Calculated properties

Within harmonic transition-state theory on rev-vdW-DF2, the reaction Al(EtCp)Cl2* → AlCl2* + (EtCp)* on Al-terminated Ni2Al3(10-11) (remark: this method missed its lab check on barriers) is found to have a log10 of the forward rate constant in s⁻¹ (200 °C) of 7.4, a log10 of the forward rate constant in s⁻¹ (300 °C) of 8.1, a log10 of the forward rate constant in s⁻¹ (400 °C) of 8.7, a log10 of the backward rate constant in s⁻¹ (300 °C, per site at unit coverages) of 5.9 and a log10 of the reaction probability per collision from the gas (300 °C) of 0.0. The O–vacancy complex (O_C–V_C) in carbon (#227) (ground-state configuration in each charge state) was studied in DFT (r2SCAN), where its relaxation volume (charge 0) equals 0.6 Å³, its slope of the formation energy with tensile biaxial strain in the (001) plane (charge 0) equals -33 meV/%, its slope of the formation energy with tensile strain under uniaxial stress along [110] (charge 0, minimum over orientations) equals -38 meV/% and its slope of the formation energy with tensile strain under uniaxial stress along [110] (charge 0, maximum over orientations) equals 6 meV/%. H3PO4 attack on a NbO(OH)2-ONbO(OH)2 cluster representing Nb2O5 with Nb–O bond rupture in aqueous medium (extra explicit waters: 3, etchant: 1 M, path: new group binds to the metal first) was studied in r²SCAN-D4/SMD//B3LYP-D4 (remark: this method missed its lab check; includes the metal's uptake of water; the metal may hold too few waters; forms with a further bridge, which can be much lower, were left out), where its Gibbs energy of the reactant complex relative to the separated reactants (25 °C) equals -29.9 kJ/mol, its Gibbs energy of the first transition state relative to the separated reactants (Nb-O forms, 25 °C) equals -15.7 kJ/mol, its Gibbs energy of the intermediate relative to the separated reactants (with the bond whole and a new group other than water on the metal, 25 °C) equals -60.3 kJ/mol, its Gibbs energy of the second transition state relative to the separated reactants (Nb-O breaks, 25 °C) equals -27.3 kJ/mol and its Gibbs energy of the product complex relative to the separated reactants (25 °C) equals -37.9 kJ/mol. The band of the antisymmetric C-H stretch of CH3 bonded to N (2 modes per cell) at the reacting site after the step SiMe3(NMe2) → SiMe3* + NMe2* on bare Mo(110) (1.1 nm² cell) was studied in r²SCAN+rVV10 (remark: such values missed their lab check in r2SCAN+rVV10; the product may have lower forms), where its harmonic wavenumber (intensity-weighted mean) equals 3009 cm-1, its anharmonic wavenumber (Morse estimate) equals 2867 cm-1 and its harmonic wavenumber with D in place of H equals 2230 cm-1.